{"compound": "an adatom of Ge on free-standing monolayer 2H-MoS2", "method": "rev-vdW-DF2", "remark": "not checked against measurements", "binding energy of the free neutral atom to the sheet (positive if bound) [eV]": 1.35}
{"compound": "an adatom of Sb on free-standing monolayer PdSe2 (pentagonal)", "method": "rev-vdW-DF2", "remark": "not checked against measurements", "binding energy of the free neutral atom to the sheet (positive if bound) [eV]": 2.08}
{"compound": "an adatom of Li on free-standing monolayer h-BN", "method": "HSE06", "remark": "not checked against measurements", "binding energy of the free neutral atom to the sheet (positive if bound) [eV]": 0.01}
{"compound": "free-standing 2H-MoTe₂ monolayer with an Ti interstitial inside the layer", "method": "rev-vdW-DF2", "remark": "not checked against measurements", "binding energy of the free neutral atom to the sheet (positive if bound) [eV]": 4.82}
{"compound": "an adatom of O on free-standing monolayer 1T-ZrSe2", "method": "r2SCAN+rVV10", "remark": "the same atoms are lower as another defect; a lower state was found; not checked against measurements", "binding energy of the free neutral atom to the sheet (positive if bound) [eV]": 1.78}
{"compound": "free-standing 2H-WSe₂ monolayer with an Al interstitial inside the layer", "method": "r2SCAN+rVV10", "remark": "the same atoms are lower as another defect; not checked against measurements", "binding energy of the free neutral atom to the sheet (positive if bound) [eV]": -0.67}
{"compound": "an adatom of K on free-standing monolayer 2H-WS2", "method": "HSE06", "remark": "depends on the cell's size; not checked against measurements", "binding energy of the free neutral atom to the sheet (positive if bound) [eV]": 1.21}
{"compound": "Zr interstitial inside the layer of free-standing monolayer 1T-ZrS₂", "method": "rev-vdW-DF2", "remark": "depends on the cell's size; a carrier spreads over the cell; the same atoms are lower as another defect; not checked against measurements", "binding energy of the free neutral atom to the sheet (positive if bound) [eV]": 5.71}
{"compound": "Cu adatom on freestanding monolayer 1T-PtSe₂", "method": "HSE06", "remark": "not checked against measurements", "binding energy of the free neutral atom to the sheet (positive if bound) [eV]": 1.50}
{"compound": "an adatom of In on free-standing monolayer phosphorene", "method": "r2SCAN+rVV10", "remark": "depends on the cell's size; a carrier spreads over the cell; not checked against measurements", "binding energy of the free neutral atom to the sheet (positive if bound) [eV]": 1.82}
{"compound": "Au adatom on freestanding monolayer 1T-SnSe₂", "method": "rev-vdW-DF2", "remark": "not checked against measurements", "binding energy of the free neutral atom to the sheet (positive if bound) [eV]": 2.57}
{"compound": "free-standing 2H-MoSe₂ monolayer with an Li interstitial inside the layer", "method": "rev-vdW-DF2", "remark": "the same atoms are lower as another defect; not checked against measurements", "binding energy of the free neutral atom to the sheet (positive if bound) [eV]": -1.45}
{"compound": "Se_i (within the layer) in free-standing monolayer WSSe (Janus 2H)", "method": "r2SCAN+rVV10", "remark": "the same atoms are lower as another defect; not checked against measurements", "binding energy of the free neutral atom to the sheet (positive if bound) [eV]": -4.21}
{"compound": "an adatom of Bi on free-standing monolayer 1T-SnS2", "method": "r2SCAN+rVV10", "remark": "depends on the cell's size; not checked against measurements", "binding energy of the free neutral atom to the sheet (positive if bound) [eV]": 0.92}
{"compound": "single Ti atom adsorbed on free-standing puckered GeS monolayer", "method": "r2SCAN+rVV10", "remark": "the same atoms are lower as another defect; not checked against measurements", "binding energy of the free neutral atom to the sheet (positive if bound) [eV]": 3.26}
{"compound": "H adatom on a freestanding MoSi₂N₄ monolayer", "method": "rev-vdW-DF2", "remark": "depends on the cell's size; not checked against measurements", "binding energy of the free neutral atom to the sheet (positive if bound) [eV]": 0.82}